crystal, space group, system, functional, remark, result
Al₃Zr, I4/mmm, "free-standing 2 nm thick (101) film, D0_23, 41 layers, both faces aluminum-terminated, cutting plane 0.49 Å above the next aluminum layer", PBEsol on rescaled r2SCAN geometries, this method missed its lab check on elements' work functions, work function 4.64 eV
"Cl-adsorbed Pd(100) (θ = 3.3 Cl/nm², initially adsorbate-free surface)", -, 1.21 nm^2 surface supercell, RPBE//r2SCAN+rVV10, its electronic state is in doubt; r2SCAN+rVV10 missed its lab check on level shifts; r2SCAN+rVV10's magnetism here may be an artefact, work function 5.04 eV; work function shift with respect to the unmodified surface 0.13 eV
an adlayer of vtms on Al/Cu-terminated θ-CuAl2(101), -, "1.88 nm² cell, vtms: vinyltrimethylsilane, SiC5H12", rev-vdW-DF2, -, surface work function at 0.5 adsorbates/nm² 4.41 eV; average Bader charge per adsorbate at a coverage of 0.5 nm⁻² -1.28 e; surface work function at 1.1 adsorbates/nm² 4.27 eV; average Bader charge per adsorbate at a coverage of 1.1 nm⁻² -1.28 e; surface work function at 1.6 adsorbates/nm² 4.23 eV; average Bader charge per adsorbate at a coverage of 1.6 nm⁻² -1.28 e
"O-adsorbed Ag(111) (θ = 20.8 O/nm², initially adsorbate-free surface)", -, 0.86 nm^2 surface supercell, rev-vdW-DF2//r2SCAN+rVV10, "a rebuilt layer, which a real surface needn't reach; r2SCAN+rVV10 missed its lab check on level shifts; the slab may be too thin", work function 5.29 eV; work function shift with respect to the unmodified surface 0.55 eV
NbP, I41md, "free-standing 0.66 nm thick (112) film, 6 atomic layers, unlike faces with the top one Nb-terminated, with 3.4 Cl atoms/nm² adsorbed in an ordered layer on the top face", PBEsol on rescaled r2SCAN geometries, this method missed its lab check on elements' work functions, mean work function φ (upper and lower surfaces) 4.64 eV
Cu3Al, Pmmn, "free-standing 0.63 nm thick (100) film, with the a axis shorter than b, 3 atomic layers", PBEsol on rescaled r2SCAN geometries, this method missed its lab check on elements' work functions, work function 4.82 eV
H/NbN(100) with 2.6 H atoms nm⁻² adsorbed on the originally clean surface, -, 0.78 nm^2 surface supercell, rev-vdW-DF2//r2SCAN+rVV10, -, work function 4.55 eV; work function shift with respect to the unmodified surface 0.99 eV
CoAl, Pm3̄m, "free-standing 1.91 nm diameter [110] nanowire, Al₅₁Co₅₁ per period, 102 atoms in total", RPBE on rescaled PBEsol geometries, this method missed its lab check on elements' work functions, work function 4.18 eV
Ru₂Al₃, I4/mmm, "free-standing 2.86 nm thick (001) film, 20 atomic layers thick, Al surface and Ru subsurface layers on each side, 1.26 Å apart before relaxation", PBEsol on rescaled r2SCAN geometries, this method missed its lab check on elements' work functions, work function 3.33 eV
TaC, Fm3̄m, "free-standing 1.04 nm diameter [110] nanowire, Ta₁₂C₁₂ per period, 24 atoms in total", PBEsol on rescaled r2SCAN geometries, this method missed its lab check on elements' work functions, work function 4.65 eV
CoSi₂(111) (Si/Co/Si trilayer termination) + 16.4 Cl/nm² (adsorbed on the bare surface), -, 1.10 nm^2 surface supercell, rev-vdW-DF2//r2SCAN+rVV10, "a rebuilt layer, which a real surface needn't reach; r2SCAN+rVV10's magnetism here may be an artefact", work function 5.87 eV; work function shift with respect to the unmodified surface 0.57 eV
"initially bare Rh(111), after adsorbing 5.4 N per nm²", -, 0.75 nm² cell, RPBE//r2SCAN+rVV10, r2SCAN+rVV10 missed its lab check on level shifts; r2SCAN+rVV10's magnetism here may be an artefact, work function 5.49 eV; work function shift with respect to the unmodified surface 0.50 eV
OsAl, Pm3̄m, "free-standing 0.81 nm diameter [111] nanowire, Al₁₀Os₁₀ per period, 20 atoms in total", RPBE on rescaled r2SCAN geometries, this method missed its lab check on elements' work functions; partly reconstructed from the ideal cut, work function 4.66 eV
ZrSi₂, Cmcm, "free-standing 0.48 nm thick (110) film, 8-atomic-layer slab with two Si-terminated surfaces, each cleaved 0.37 Å above the underlying Si layer", r2SCAN meta-GGA, this method missed its lab check on elements' work functions; partly reconstructed from the ideal cut, work function 4.68 eV
Ru, P6₃/mmc, "free-standing 1.17 nm thick (10-10) film, 10 atomic layers thick, both surfaces Ru-terminated and cut 0.78 Å above the subsurface layer, top surface covered by an ordered Cl overlayer of 8.7 atoms nm⁻²", r2SCAN meta-GGA, "this method missed its lab check on elements' work functions; magnetic here, unlike the bulk, perhaps spuriously", mean work function φ (upper and lower surfaces) 4.99 eV
Ti, P6₃/mmc, "free-standing 0.87 nm diameter [2-1-10] nanowire, periodic cell containing 10 atoms", PBEsol on rescaled r2SCAN geometries, this method missed its lab check on elements' work functions, work function 3.68 eV
Ta2Si, I4/mcm, "free-standing 0.48 nm diameter [110] nanowire, 10 atoms per repeat, as Ta6Si4", r2SCAN meta-GGA, "this method missed its lab check on elements' work functions; magnetic here, unlike the bulk, perhaps spuriously", work function 3.81 eV